Computed values

| Compound | Space group | Case | Functional | Remark | Specific surface energy [J m⁻²] |
|---|---|---|---|---|---|
| InGaS2Se | Cm | (010) slab, film 5.7 angstroms in thickness | r²SCAN | - | 0.44 |
| Hf2CoAu | P2_1/m | (010) slab, film 8.3 angstroms in thickness | HISS | doubtful: it includes the strain energy of another functional's geometry | 2.11 |
| LiNbO2 | R3m | (11-20) slab, film 10.1 angstroms in thickness | HSE | - | 2.37 |
| CoAsS | Pmn2_1 | (010) slab, film 18.1 angstroms in thickness | mBEEF | doubtful: it includes the strain energy of another functional's geometry | 1.84 |
| NiSnSb | Pmn2_1 | (110) slab, film 8.7 angstroms in thickness | MACE-MPA-0 (machine-learned potential) | - | 0.57 |
| Hf2TaNbGe2 | Immm | (100) slab, film 7.6 angstroms in thickness | PET-MAD-S 1.6 (machine-learned potential) | - | 2.40 |
| TiAgIn | P63/mmc | (11-20) surface, 7.0 Å film | r2SCAN+D3(BJ) | - | 1.50 |
| Ge2C | I-4m2 | (100) slab, film 7.0 angstroms in thickness | r²SCAN | - | 1.34 |
| CaO4 | P2/m | (110) slab, film 9.1 angstroms in thickness | vdW-DF3-opt2 | doubtful: it includes the strain energy of another functional's geometry | 0.55 |
| Li2TeF6 | P-31m | (10-10) slab, film 13.1 angstroms in thickness | HSE | doubtful: it includes the strain energy of another functional's geometry | 0.24 |
| TaNi7As2 | I4/mmm | (100) slab, film 3.7 angstroms in thickness | MACE-MPA-0 (machine-learned potential) | - | 1.63 |
| CoCu2Al | R3m | (11-20) slab, film 7.8 angstroms in thickness | EAM (force field) | - | 1.63 |
| Ba4As2O | I4mm | (100) slab, film 5.1 angstroms in thickness | HSE | doubtful: it includes the strain energy of another functional's geometry | 0.34 |
| orthorhombic YbF3 | - | (010) slab, film 10.1 angstroms in thickness | GGA-PBEsol | - | 0.46 |
| Zr3Rh2AuAl3 | P-62m | (10-10) slab, film 18.8 angstroms in thickness | r2SCAN+SOC | doubtful: it includes the strain energy of another functional's geometry | 2.14 |
| CuMoO4-III | P-1 | (001) slab, film 5.8 angstroms in thickness | PET-OMat-S (machine-learned potential) | not the ground state | 0.23 |